DFT results

crystal  symmetry  functional  calculated bandgap energy [eV]
LuO2  C2/m  DD-RSH-CAM  7.61